Calculated properties

crystal	space group	system	method	remark	volume [Å³ per atom]
WLa2N4	Fddd	-	vdW-DF2	-	18
PdNi2InSb	P3m1	at 7.5 GPa	AM05	-	15
Co4Cu3Ge2	P-3m1	-	r²SCAN	doubtful	11
SnAg5	R32	-	HSE03	-	19